Computed values

[r²SCAN+rVV10] non-crystalline In2O3, reaction In-O + H2 → In-H + H-O of one molecule with one In-O bond, at one 2.24 Å bond picked as typical, with the attacked In bonded to 6 O, and the leaving O to 4 In at angles of 97°, 99° and 111° to the bond, at the transition state (remark: a learned potential made the glass; reducing the cations instead may be far more favourable): imaginary wavenumber with the rest of the glass held still = 249 cm-1, distance from the attacked In to the leaving O = 3.21 Å, distance from the attacked In to the molecule's attacking H = 2.06 Å, distance from the molecule's attacking H to the transferred H = 0.82 Å, distance from the leaving O to the transferred H = 1.51 Å
[r²SCAN+rVV10 on rev-vdW-DF2 geometries] bare RuO2(110), ordered monolayer of the amine C6H7N (R-NH2 → RNH2*, R = phenyl), 5.1 molecules per nm², 2 per cell (remark: this kind of calculation missed its lab check; r2SCAN+rVV10's magnetism here may be an artefact; such changes were mostly too negative; without spin, though the layer may be magnetic): change in work function on coating = -2.11 eV
[DFT-r2SCAN] nickel disilicide (NiSi2) (space group Fm-3m), fluorite-type structure, in tension along [100], other stresses relaxed: true tensile stress (at 1% tensile strain) = 0.90 GPa, true tensile stress (at 2.5% tensile strain) = 2.30 GPa, true tensile stress (at 5% tensile strain) = 4.55 GPa, true tensile stress (at 7.5% tensile strain) = 7.23 GPa, true tensile stress (at 10% tensile strain) = 9.84 GPa, true tensile stress (at 12.5% tensile strain) = 12.0 GPa
[r²SCAN+rVV10] β-Si3N4(0001) (NH2: 6.0 nm⁻², NH: 6.0 nm⁻²), band of the N-C stretch of CH3 bonded to N (mixed with the C-C stretch of CH3 bonded to C; the lower in wavenumber of 2 such; one mode per cell) at the reacting site before the step N-Hf(NH2)(NEtMe)2* + NH3 → N-Hf(NH2)2(NEtMe)* + HNEtMe (earlier: Hf(NEtMe)4 binds at N-H and loses NEtMe as HNEtMe, then NH3 replaces the grafted group's NEtMe with NH2, releasing HNEtMe), 1.5 nm² cell (remark: such values missed their lab check in r2SCAN+rVV10): harmonic wavenumber = 1002 cm-1